Computed values

According to r2SCAN, HfTi2In (space group P4/mmm, tetragonal) has a volume of 19.4 Å³/atom.
At the r2SCAN level, Pt3Os on amorphous Al2O3 (remark: a learned potential made the glass) shows a work function of the parted electrode of 5.21 eV and a unrelaxed work of separation of 1.37 J/m².
According to r²SCAN+rVV10 with HSE06 band edges, rhombohedral Al2O3 (0001) on top of CaMg2N2 (0001) has a valence offset (film less substrate) of -4.68 eV and a conduction offset (film less substrate) of 0.212 eV.
According to r2SCAN, HoPtAl (space group Pnma, orthorhombic) has an energy given off on taking up solid Mg of 0.00 eV per Mg atom and a mass that the first step takes up as Mg of 0.0 %.
According to r²SCAN+rVV10, NdZn (110) on top of HfO2 (011) [Pbca] (remark: this method failed a lab check: work of separation) has a work of separation of 1.77 J/m².
According to r2SCAN, ZnAl2O4 spinel (space group Fd-3m, cubic) has a formation energy of -2.91 eV/atom. As measured, ZnAl2O4 (Fd-3m) has a formation enthalpy of -2067 kJ/mol (cubic).
At the r²SCAN+rVV10 level, TmTl (100) on top of MnSe (100) shows a shortest distance across of 2.85 Å and an interface dipole of -0.0319 eV.
At the r2SCAN level, Ca dissolved in Cu shows a slope of the stacking-fault energy of -4.32 mJ/m² per at.%, a stacking-fault energy of the pure metal of 51.1 mJ/m² and a volume added per dissolved atom of 14.2 Å³.
At the r²SCAN+rVV10 with HSE06 band edges level, P4/nmm BiOBr(001) on Cmcm Sr2Ta2O7(010) shows a valence offset (film less substrate) of -0.327 eV and a conduction offset (film less substrate) of -1.89 eV.
At the r2SCAN level, Sr2BeSi2O7 (space group P42/mnm) shows a strain at the best match to Si(001) that keeps its symmetry of 2.2 %, a strain at the best simple match to Si(001) that keeps its symmetry of 2.2 % and a strain at the best simple match to Si(001) of 2.2 %.
According to r²SCAN+rVV10, CaNb2O4 (100) on top of BaSnO3 (110), fit 2 has a work of separation of 1.91 J/m², a shortest distance across of 1.79 Å and an interface dipole of -0.182 eV.
According to r²SCAN+rVV10, CaMg2Sb2 (10-11) on top of InN (10-10) has a work of separation of 1.27 J/m², a shortest distance across of 2.00 Å and an interface dipole of -0.746 eV.